First-principles data

Q: What does DFT (PBEsol) give for N_{O} (site 2 of 4) in Mg6ZnO7 (magnesium zinc oxide) [R-3m] (doped with 14.3% nitrogen) (remark: doubtful: the moment doesn't fit the electron count, so bands are partly filled on this k-mesh)?
A: The net spin magnetisation per cell is 0.679 μ_B and the largest local spin magnetic moment μ_spin is 0.466 μ_B.

Q: What does DFT-LDA give for NbMoS4 (niobium molybdenum sulfide) [C2/m] (remark: doubtful)?
A: The density of electronic states g(E) within roughly 0.4 eV on either side of the Fermi level is 0.447 states/eV per atom.

Task: estimate the HSE06@PBE result for P_{As}^{×} in ordered Ga0.5Al0.5P0.75As0.25 [Amm2] (32-atom supercell).
Answer: computed widest DOS gap near the Fermi level EF 2.096 eV and computed ε(lowest unoccupied) − ε(highest occupied) 2.096 eV

Task: estimate the DFT (PBEsol) result for the (001) surface of Ru3Ga4 [C2/m] (14.3 Å film).
Answer: ⟨dNN⟩ 2.488 angstrom, extent of the slab's atomic coordinates along the surface normal 12.64 angstrom and separation of the closest pair of atoms 2.431 angstrom

Task: estimate the PBE+D3(BJ) result for TaMo2SnS8 [P-6m2].
Answer: unit-cell parameter a 3.296 angstrom, c-axis lattice parameter 23.87 angstrom, crystallographic density Dx 5.529 g cm⁻³, ⟨dNN⟩ 2.465 angstrom and mean bond length at the S site for 3-fold coordination 2.465 angstrom

Q: What does PBEsol0 give for Sn_{In} (next to 1 As and 3 P) in AlIn2PAs2 [P3m1] (1-in-8 replacement)?
A: The computed widest DOS gap near the Fermi level EF is 0.613 eV and the computed ε(lowest unoccupied) − ε(highest occupied) is 0.000 eV.

Task: estimate the r2SCAN meta-GGA result for a neutral N-on-C antisite in Hf4CN3 [Pm-3m] (32-atom cell, from the pure elements).
Answer: formation energy -1.32 eV

Task: estimate the DFT (PBE) result for ordered Hf0.5Ti0.5N [P4/mmm].
Answer: density of electronic states g(E) within roughly 0.2 eV on either side of the Fermi level 0.396 states/eV per atom and average Fermi velocity 7.548 10⁵ m/s

Q: What does DFT (PBE) give for a neutral Nb vacancy in NbS2Cl2 [C2/m] (30-atom cell)?
A: The largest local spin magnetic moment μ_spin is 0.223 μ_B.

Q: What does rev-vdW-DF2 give for a neutral Te vacancy in rock-salt PbTe [Fm-3m] (32-atom cell, Te-rich) (remark: doubtful: it includes the strain energy of another functional's geometry)?
A: The formation energy is 2.10 eV.

Q: What does DFT (PBEsol) give for the (010) orthorhombic zinc chloride surface (15.6 Å thin film)?
A: The ⟨dNN⟩ is 2.232 angstrom, the extent of the slab's atomic coordinates along the surface normal is 14.33 angstrom and the separation of the closest pair of atoms is 2.099 angstrom.

Q: What does rev-vdW-DF2 give for a nanosheet of MoSeTe [P-3m1] (1L)?
A: The ⟨dNN⟩ is 2.608 angstrom, the vertical distance between the top and bottom atoms is 3.493 angstrom and the unit-cell parameter a is 3.415 angstrom.

Task: estimate the HSEsol result for a thin (101)-oriented layer of BiSc2O4Br (thickness ≈ 7 Å, indices referred to the ordered cell).
Answer: computed electronic band gap 3.91 eV

Q: What does DFT-LDA give for v_{Zn}^{×} (site 3 of 3) in ordered Cd0.5Zn0.5O [P3m1] (relative to the pure elements, supercell of 36 atoms) (remark: doubtful: it includes the strain energy of another functional's geometry)?
A: The formation energy is 6.08 eV.

Q: What does HSE06@PBE give for the (11-20) ordered Mg0.5Zn0.5Te surface [P3m1] (4.4 Å thin film)?
A: The CBM depth below vacuum is 2.73 eV.

Task: estimate the DFT (PBE) result for Nb_{Ta} (site 1 of 2) in ordered Hf0.5Zr0.5TaSi2 [Pmm2] (doped with 12.5% Nb, biaxially strained by +2% in the (001) plane ({10-10} in parent hexagonal indices)).
Answer: density of electronic states g(E) within roughly 0.4 eV on either side of the Fermi level 0.458 states/eV per atom

Task: estimate the DFT (PBEsol) result for the (001) B1 lead sulfide surface (5.9 Å thin film).
Answer: ⟨dNN⟩ 2.657 angstrom, extent of the slab's atomic coordinates along the surface normal 2.804 angstrom and separation of the closest pair of atoms 2.657 angstrom

Q: What does rev-vdW-DF2 give for SiH [P-3m1]?
A: The formation energy per atom is 0.06 eV atom⁻¹.

Q: What does DFT (PBE) give for Ni_{Te}^{×} in Ni2CoTeO6 [R3] (40-atom supercell) (remark: doubtful)?
A: The average nearest-neighbor outward relaxation at the defect site is -0.019 angstrom and the maximum host-atom displacement Δr_max is 0.278 angstrom.

Q: What does DFT (PBE) give for cesium bromide [I4/mmm] (-1.5% biaxial strain in the (001) plane)?
A: The unit-cell parameter a is 5.145 angstrom and the c-axis lattice parameter is 7.419 angstrom.

Task: estimate the PET-OMat-S (machine-learned potential) result for HgCd2S2Se [P3m1].
Answer: formation energy per atom -0.46 eV atom⁻¹

Q: What does DFT (PBEsol) give for the (001) surface of Fe-Ru compound FeRu [Fd-3m] (5.5 Å thin film) (remark: not the ground state)?
A: The computed electronic band gap is 0.00 eV.

Q: What does DFT (PBE) give for TiNbO4 [I-4m2]?
A: The unit-cell parameter a is 3.928 angstrom, the c-axis lattice parameter is 9.778 angstrom, the crystallographic density Dx is 4.508 g cm⁻³, the ⟨dNN⟩ is 2.007 angstrom and the separation of the closest pair of atoms is 2.006 angstrom.

Q: What does rev-vdW-DF2 give for a nanosheet of alpha-platinum dioxide [P-3m1] (3-layer-thick film)?
A: The hole effective mass (harmonic mean over directions) is 1.962 m₀.

Task: estimate the DFT (PBE) result for the (11-20) 4H-zinc sulfide surface [P6_3mc] (5.8 Å thin film).
Answer: CBM depth below vacuum 3.55 eV
As measured, ZnS (cubic, F-43m) has an electron affinity of 3.9 eV (298 K).

Q: What does DFT (PBE) give for the (110) surface of Hf-Zr-Zn compound HfZrZn [I4mm] (9.1 Å thin film) (remark: doubtful: it includes the strain energy of another functional's geometry)?
A: The surface energy per unit area is 1.71 J/m2.

Q: What does PBE0 give for Ag_{Cd} (site 3 of 6) in Cd6S5Se [P3m1] (doped with 16.7% silver) (remark: doubtful)?
A: The net spin magnetisation per cell is 0.254 μ_B and the largest local spin magnetic moment μ_spin is 0.102 μ_B.

Q: What does AM05 give for a neutral K interstitial in K2AlF5 [P4/mmm] (32-atom cell, from the pure elements) (remark: doubtful: it includes the strain energy of another functional's geometry)?
A: The formation energy is 1.54 eV.

Q: What does WC give for the (0001) surface of Co3Ga [P63/mmc] (6.1 Å film)?
A: The magnetization M is 1.11 μB per atom.

Q: What does DFT (PBE) give for the (100) rutile hafnium oxide surface [P4_2/mnm] (12.1 Å thin film)?
A: The ⟨dNN⟩ is 2.042 angstrom, the extent of the slab's atomic coordinates along the surface normal is 11.76 angstrom and the separation of the closest pair of atoms is 1.995 angstrom.

Q: What does DFT (PBEsol) give for ordered Al0.4In0.6P0.6Sb0.4 [Cm]?
A: The volume is 26.6 A^3/atom.

Q: What does MEAM (force field) give for v_{Pd}^{×} in face-centered cubic palladium (relative to the pure elements, supercell of 27 atoms)?
A: The formation energy is 1.52 eV.
In experiments on Pd (fcc, Fm-3m), the vacancy formation energy is 1.85 eV.